{"formula": "Zr4CoAg", "sg": "P4/mcc", "case": "(101) surface, 6.2 Å film", "xc": "GAM", "WF [eV]": 3.36}
{"formula": "(010)-oriented Hf2Nb2CN2 surface", "sg": "Imm2, #44", "case": "t_film = 11.2 Å", "xc": "PBEsol", "WF [eV]": 3.35}
{"formula": "Hf2InC", "sg": "R3m", "case": "(11-20) surface, 4.9 Å film", "xc": "vdW-DF", "WF [eV]": 3.36}
{"formula": "(110)-oriented SrLa5In4 surface", "sg": "P4/mmm, #123", "case": "t_film = 11.0 Å", "xc": "PBEsol", "WF [eV]": 2.98}
{"formula": "(110)-oriented Au2GaSb surface", "sg": "I-42d, #122", "case": "t_film = 8.0 Å", "xc": "HSE06", "remark": "doubtful: the cells may differ in a second way, such as a distortion that only some of them made, so their differences needn't come from the stated change", "WF [eV]": 4.80}
{"formula": "(10-10)-oriented ZrPdAg surface", "sg": "P6_3/mmc, #194", "case": "t_film = 12.3 Å", "xc": "PBEsol", "WF [eV]": 3.41}
{"formula": "(110)-oriented Zr2TiNb2N5 surface", "sg": "I4mm, #107", "case": "t_film = 4.4 Å", "xc": "PBEsol", "WF [eV]": 3.00}
{"formula": "(001)-oriented AuAg6Zn2 surface", "sg": "C2/m, #12", "case": "t_film = 9.5 Å", "xc": "LDA", "WF [eV]": 4.59}
{"formula": "(010)-oriented AgSn5 surface", "sg": "Cmmm, #65", "case": "t_film = 14.7 Å", "xc": "MS-B86bl", "WF [eV]": 4.07}
{"formula": "(100)-oriented PtNi4Cu4 surface", "sg": "I4/mmm, #139", "case": "t_film = 7.6 Å", "xc": "HSE03", "remark": "doubtful", "WF [eV]": 4.22}
{"formula": "ScTeSe4", "sg": "C2/m, #12", "case": "two-dimensional (2D) nanosheet, 2L", "xc": "r²SCAN+D3(BJ)", "WF [eV]": 6.06}
{"formula": "CaRuSn", "sg": "P4/nmm", "case": "(100) surface, 11.3 Å film", "xc": "PBEsol", "WF [eV]": 3.63}
{"formula": "(110)-oriented Ta4GaB surface", "sg": "P4/mcc, #124", "case": "t_film = 8.5 Å", "xc": "HSE12", "WF [eV]": 4.05}
{"formula": "(100)-oriented Ta4Ru surface", "sg": "I4/m, #87", "case": "t_film = 10.8 Å", "xc": "r²SCAN+D3(BJ)", "WF [eV]": 3.83}
{"formula": "Pd3Ag2Sn", "sg": "Cmmm", "case": "(010) surface, 6.1 Å film", "xc": "r2SCAN", "WF [eV]": 4.35}
{"formula": "TaSSe", "case": "neutral Se vacancy in a sheet, 36-atom supercell", "xc": "PBEsol", "remark": "doubtful", "WF [eV]": 5.51}